First-principles data

ordered In₀.₁₂₅Al₀.₈₇₅N (Pm, #6), neutral N-site vacancy (site 3 of 8), 32-site supercell / HSE06 (remark: doubtful: the moment doesn't fit the electron count, so bands are partly filled on this k-mesh) / calculated largest gap near E_F 2.556 eV / calculated E_gap (HOMO-LUMO) 0.000 eV / net μ_spin per cell 0.750 μB / maximum spin magnetic moment on a single atom 0.044 μB
YTaIr2Sb2 (Pmn21), (100) surface, 11.2 Å film / LDA (remark: doubtful: it includes the strain energy of another functional's geometry) / surface energy 1.9 J/m2
ordered Ba₀.₂₅Ca₀.₇₅Se(110) slab (P4/mmm, #123), 12.2-Å-thick slab / rev-vdW-DF2 (remark: doubtful: it includes the strain energy of another functional's geometry) / surface energy 0.4 J/m2
Sc₂Si₃(100) slab (Fdd2, #43), 9.0-Å-thick slab / r²SCAN / work function 3.6 eV
SrMg₉Pd₃ (P1̄, #2) / PBEsol / electronic density of states near the Fermi level (within about 0.4 eV) 0.452 states/eV per atom
Cu₂HgSiS₂Se₂ (C2, #5) / r²SCAN / a 11.90 Å / unit-cell edge length b 5.605 Å / lattice constant c 5.614 Å
TaVSi(001) slab (Pnma, #62), 15.7-Å-thick slab / SCAN+rVV10 / electronic density of states near the Fermi level (within about 0.2 eV) 0.552 states/eV per atom
MgTi₄InN₂ (P6̄m2, #187) / r²SCAN / electronic density of states near the Fermi level (within about 0.4 eV) 0.536 states/eV per atom
MnTeMoO₆, neutral Mo-site vacancy in a sheet, 36-site supercell / PBEsol / net μ_spin per cell 20 μB / maximum spin magnetic moment on a single atom 4.052 μB
ScRh₂NiB (P4/mmm, #123), substitutional Ru on the Rh site, 1 in every 12 substituted / r²SCAN+rVV10 / electronic density of states near the Fermi level (within about 0.4 eV) 0.405 states/eV per atom
ordered Cd₀.₄Zn₀.₆S₀.₈Se₀.₂ (I4̄m2, #119) / PBEsol / ΔH_f -0.7 eV atom⁻¹
SrAl2Se2Te2 (Cccm), neutral Sr vacancy, 28-atom cell / B3PW91 (remark: doubtful: the k-mesh, or the interpolation on it, may be too coarse) / calculated largest gap near E_F 2.333 eV / net μ_spin per cell 0.500 μB / maximum spin magnetic moment on a single atom 0.070 μB